Calculations on PbPt$_{3}$Se$_{5}$ in P31m, #157 with r²SCAN yield a volume of 21.9 Å³ per atom.
Calculations on SrCr$_{3}$O$_{4}$ in Pm-3n, #223 with r2SCAN+U yield a volume of 12.1 Å³ per atom.